DFT results

- thermal ALD of CoSi2 on Si-terminated CoSi2(111) using Co(acac)3 followed by SiH2Cl2, doses: 10 Pa for 2 s then 100 Pa for 10 s, with 5 s purges, acac: acetylacetonate: a mean-field microkinetic model on rev-vdW-DF2 (worse than guessing on published processes) (remark: this model missed its lab check; growth from the precursor alone may be false; the model has no sink for the precursor's carbon, so any that stays limits growth; saturation is unsure, as dense layers rebuild the surface; no growth of CoSi2, with solid SiO2 favoured; that may be false, as this functional puts deposition too far uphill; not yet steady) net GPC (Co, 400 °C) 0.0089 atoms/nm², net GPC (Si, 400 °C) 0.018 atoms/nm²
- thermal ALD of CoSi on Co/Si-terminated CoSi(100) from CoH(PF3)4, then Si2Cl6, then H2, doses: 10 Pa for 2 s then 100 Pa for 10 s then 100 Pa for 10 s, with 5 s purges: a mean-field microkinetic model on RPBE//rev-vdW-DF2 (worse than guessing on published processes) (remark: this model missed its lab check; growth from the precursor alone may be false; no growth of CoSi; that may be false, as this functional puts deposition too far uphill) net GPC (Co, 400 °C) 0.00 atoms/nm², net GPC (Si, 400 °C) 0.00 atoms/nm²